DFT results

* Zr₂HfN (Immm): optB88-vdW (remark: doubtful: it includes the strain energy of another functional's geometry) formation energy from the elements -1.01 eV atom⁻¹
* Hf₃SeS₅ (R3): optPBE-vdW formation energy from the elements -1.70 eV atom⁻¹
* Sr₂SnS₃Se (Ama2): DFT (LDA) (remark: doubtful: it includes the strain energy of another functional's geometry) formation energy from the elements -1.44 eV atom⁻¹
* Pb₂TiF₈ (C2/m): rVV10 formation energy from the elements -2.99 eV atom⁻¹
* AuTeH (P-1): PET-OMat-S (machine-learned potential) (remark: doubtful: it includes the strain energy of another functional's geometry) formation energy from the elements -0.07 eV atom⁻¹
* Ba₃MoO₆ (C2/m): DFT-HSE06 formation energy from the elements -2.57 eV atom⁻¹
* InGaAl₂SbAs₃ (Cm): mBEEF formation energy from the elements -0.41 eV atom⁻¹
* Na2PbGeTe2Se2 (Fmm2): DFT-r2SCAN formation energy from the elements -0.70 eV atom⁻¹
* MgCdTe₂ (Amm2): rev-vdW-DF2 formation energy from the elements -0.58 eV atom⁻¹
* Hf3TaCN3 (P4/mmm): MACE-MPA-0 (machine-learned potential) formation energy from the elements -1.51 eV atom⁻¹
* Hg2Zn2S3Te (P3m1): DFT-HSE06 formation energy from the elements -0.48 eV atom⁻¹
* MoNi₂ (Cmcm): SevenNet-l3i5 (machine-learned potential) formation energy from the elements -0.14 eV atom⁻¹